DFT results

DFT (PBE) gives AlScN2 [R-3m] ((10-10) biaxial strain, ε = +3.6%) an out-of-plane strain normal to (10-10) of -1.682 %. DFT (PBE) predicts that GeSiCSn [R3m] ((10-10) biaxial strain, ε = +2.4%) has an out-of-plane strain normal to (10-10) of -1.799 %. DFT (PBE) predicts that Ta2NbTi2C5 [R3m] ((10-10) biaxial strain, ε = -0.5%) has an out-of-plane strain normal to (10-10) of 0.279 %. DFT (PBE) predicts that AuCoSi4 [R-3m] ((10-10) biaxial strain, ε = +1.6%) has an out-of-plane strain normal to (10-10) of -1.468 %. DFT (PBEsol) gives La2Au4CdGe [R-3m] (+2.4% biaxial strain in the (10-10) plane) an out-of-plane strain normal to (10-10) of -2.902 %. DFT (PBE) gives VScC2 [R-3m] ((10-10) biaxial strain, ε = +1.2%) an out-of-plane strain normal to (10-10) of -0.735 %. DFT (PBE) gives Au3CsO2 [P-3m1] ((10-10) biaxial strain, ε = -0.75%) an out-of-plane strain normal to (10-10) of 0.663 %. DFT (LDA) gives SnGe4S2Se3 [R3m] ((10-10) biaxial strain, ε = +2%) an out-of-plane strain normal to (10-10) of -1.413 %.